formula & system & method & remark & result \\
\hline
beta-Si$_3$N$_4$ (0001) surface, 6.0 NH$_2$/nm² + 6.0 NH/nm² & reaction N-H* + AlEt3 → N-AlEt2* + C2H6 (first ligand exchange), A = 1.50 nm² per surface cell & transition-state theory on rev-vdW-DF2//r2SCAN+rVV10 & r2SCAN+rVV10 missed its lab check on barriers & base-10 logarithm of the rate constant (s⁻¹) at 100 °C, with the adsorbed state as the initial state -0.9; base-10 logarithm of the rate constant (s⁻¹) at 200 °C, with the adsorbed state as the initial state 2.0; base-10 logarithm of the rate constant (s⁻¹) at 300 °C, with the adsorbed state as the initial state 3.8; base-10 logarithm of the rate constant (s⁻¹) at 400 °C, with the adsorbed state as the initial state 5.1 \\
Si$_{0.5}$Ge$_{0.5}$(100)-(2×1) with one H per dimer atom & etch step (*Ge)(*GeH)(*Si)SiH + H2O(g) + H2O(g) → (*Ge)(*GeH)(*Si)Si(OH) + H2(g) + H2O(g) (H2O replacing H, with a second H2O as the proton's relay), initial bond lengths at one Si site: Si–H 1.49 Å, Si–Si 2.36 Å, Si–Ge 2.40 and 2.45 Å, cell area 1.22 nm² & transition-state theory on HSE06-D3(BJ)//r2SCAN+rVV10 & r2SCAN+rVV10 missed its lab check on barriers; one random arrangement of the alloy & base-10 logarithm of the forward rate constant in s⁻¹ at 25 °C, with the adsorbed state as the initial state -7.9; base-10 logarithm of the forward rate constant in s⁻¹ at 250 °C, with the adsorbed state as the initial state -0.2; base-10 logarithm of the forward rate constant in s⁻¹ at 600 °C, with the adsorbed state as the initial state 3.7 \\
clean Si(001)-2×1 at an in-plane strain of −1.5% & reaction C (adatom) + Si (top layer) → C (top layer) + Si (adatom) (an adatom's exchange into the top layer), A = 2.29 nm² per surface cell & transition-state theory on HSE06-D3(BJ)//r2SCAN+rVV10 & not checked against measurements & log10 of the rate constant in s⁻¹ at 400 °C 5.5; log10 of the rate constant in s⁻¹ at 600 °C 7.3; log10 of the rate constant in s⁻¹ at 800 °C 8.4; log10 of the rate constant in s⁻¹ at 1000 °C 9.1 \\
otherwise H-passivated Si(001)-2×1 surface with rebonded SB steps & reaction AsH3(g) → AsH2* + H* (dissociative adsorption) at the two atoms of the upper terrace's last dimer (bare Si and bare Si), A = 4.73 nm² per surface cell & transition-state theory on HSE06-D3(BJ)//r2SCAN+rVV10 with a CCSD(T) cluster correction & r2SCAN+rVV10 missed its lab check on barriers & base-10 logarithm of the rate constant (s⁻¹) at 800 °C, with the adsorbed state as the initial state 10.2; base-10 logarithm of the rate constant (s⁻¹) at 1000 °C, with the adsorbed state as the initial state 10.6 \\
α-cristobalite SiO$_2$(101) with a single-silanol surface concentration of 4.9 × 10¹⁴ cm⁻² & reaction O-H* + Si2Cl6 → O-SiCl3* + SiHCl3 (first ligand exchange; SiCl3 = trichlorosilyl), in-plane supercell area of 1.63 nm² & transition-state theory on HSE06-D3(BJ)//r2SCAN+rVV10 & r2SCAN+rVV10 missed its lab check on barriers; a higher saddle may lie on the way & log_10 k(300 °C) for barrier crossing by the adsorbed reactant (k in s⁻¹) -0.6; log_10 k(400 °C) for barrier crossing by the adsorbed reactant (k in s⁻¹) 1.2 \\
(2×1)-reconstructed Si(001) with one substitutional Ga opposite the first atom in the same dimer and H coverage outside the active site & reaction Cl* + H* → HCl(g) (recombinative desorption) at neighbouring atoms of two dimers in one row (Si-Cl and Si-H), hydrogen-free gallium atom, 2.36 nm² lateral cell & transition-state theory on r2SCAN+rVV10 & this method missed its lab check on barriers; a lower path may exist; the products lie above the transition state & log10 of the rate constant in s⁻¹ at 400 °C -8.0; log10 of the rate constant in s⁻¹ at 600 °C -3.0; log10 of the rate constant in s⁻¹ at 800 °C 0.2; log10 of the rate constant in s⁻¹ at 1000 °C 2.4 \\
clean Si(001)-2×1 & reaction PH3(g) → PH2* + H* (dissociative adsorption; PH2 goes to the Si atom and H to the Sb atom) at the two atoms of one dimer (bare Si and bare Sb), 2.36 nm² cell & transition-state theory on r2SCAN+rVV10 & this method missed its lab check on barriers; the adsorbed state is at another site & base-10 logarithm of the rate constant (s⁻¹) at 400 °C, with the adsorbed state as the initial state 2.6; base-10 logarithm of the rate constant (s⁻¹) at 600 °C, with the adsorbed state as the initial state 4.9; base-10 logarithm of the rate constant (s⁻¹) at 800 °C, with the adsorbed state as the initial state 6.4; base-10 logarithm of the rate constant (s⁻¹) at 1000 °C, with the adsorbed state as the initial state 7.4 \\
bare Ru(0001) & reaction BH3 → BH2* + H* (dissociative adsorption), 1.01 nm² cell & transition-state theory on RPBE//r2SCAN+rVV10 & r2SCAN+rVV10 missed its lab check on barriers & base-10 logarithm of the rate constant (s⁻¹) at 100 °C, with the adsorbed state as the initial state 9.7; base-10 logarithm of the rate constant (s⁻¹) at 200 °C, with the adsorbed state as the initial state 10.5; base-10 logarithm of the rate constant (s⁻¹) at 300 °C, with the adsorbed state as the initial state 11.1; base-10 logarithm of the rate constant (s⁻¹) at 400 °C, with the adsorbed state as the initial state 11.5 \\
otherwise clean Si(001)-(2×1) with one As substituent in the nearest equivalent top site unbonded to the site & reaction Cl* + H* → HCl(g) (recombinative desorption) at the two atoms of one dimer (Si-Cl and Si-H), A = 2.36 nm² per surface cell & transition-state theory on HSE06-D3(BJ)//r2SCAN+rVV10 & r2SCAN+rVV10 missed its lab check on barriers; the products lie above the transition state; the saddle may be that of another motion & log10 of the rate constant in s⁻¹ at 400 °C -5.5; log10 of the rate constant in s⁻¹ at 600 °C -0.8; log10 of the rate constant in s⁻¹ at 800 °C 2.1; log10 of the rate constant in s⁻¹ at 1000 °C 4.1 \\
amorphous HfO$_2$ with 6.7 OH/nm² & reaction O-H* + MoO2Cl2 → O-MoO2Cl* + HCl (first ligand exchange), A = 1.19 nm² per surface cell & transition-state theory on r2SCAN+rVV10 & this method missed its lab check on barriers; one patch of a glass that a learned potential made; the products lie above the transition state; the saddle may be that of another motion & base-10 logarithm of the rate constant (s⁻¹) at 100 °C, with the adsorbed state as the initial state 1.1; base-10 logarithm of the rate constant (s⁻¹) at 200 °C, with the adsorbed state as the initial state 4.1; base-10 logarithm of the rate constant (s⁻¹) at 300 °C, with the adsorbed state as the initial state 6.0; base-10 logarithm of the rate constant (s⁻¹) at 400 °C, with the adsorbed state as the initial state 7.4 \\
clean (001)-oriented Si$_{0.75}$Ge$_{0.25}$ surface with a 2×1 surface unit cell & reaction PH3(g) → PH2* + H* (dissociative adsorption) at the two atoms of one dimer (bare Si and bare Si), A = 2.41 nm² per surface cell & transition-state theory on rev-vdW-DF2//r2SCAN+rVV10 & r2SCAN+rVV10 missed its lab check on barriers; one random arrangement of the alloy & base-10 logarithm of the rate constant (s⁻¹) at 800 °C, with the adsorbed state as the initial state 8.9; base-10 logarithm of the rate constant (s⁻¹) at 1000 °C, with the adsorbed state as the initial state 9.5 \\
clean (001)-oriented Si$_{0.25}$Ge$_{0.75}$ surface with a 2×1 surface unit cell & reaction AsH3(g) → AsH2* + H* (dissociative adsorption) at the two atoms of one dimer (bare Si and bare Si), A = 2.51 nm² per surface cell & transition-state theory on HSE06-D3(BJ)//r2SCAN+rVV10 & r2SCAN+rVV10 missed its lab check on barriers; one random arrangement of the alloy & base-10 logarithm of the rate constant (s⁻¹) at 300 °C, with the adsorbed state as the initial state 6.9; base-10 logarithm of the rate constant (s⁻¹) at 400 °C, with the adsorbed state as the initial state 7.8; base-10 logarithm of the rate constant (s⁻¹) at 500 °C, with the adsorbed state as the initial state 8.4 \\
clean w-ZnO(10$\bar{1}$0) & reaction MoO2Cl2 → MoO2Cl* + Cl* (dissociative adsorption), A = 1.34 nm² per surface cell & transition-state theory on ωB97M-V//r2SCAN+rVV10 & r2SCAN+rVV10 missed its lab check on barriers; a lower path may exist & base-10 logarithm of the rate constant (s⁻¹) at 100 °C, with the adsorbed state as the initial state 8.7; base-10 logarithm of the rate constant (s⁻¹) at 200 °C, with the adsorbed state as the initial state 9.4; base-10 logarithm of the rate constant (s⁻¹) at 300 °C, with the adsorbed state as the initial state 9.8; base-10 logarithm of the rate constant (s⁻¹) at 400 °C, with the adsorbed state as the initial state 10.2 \\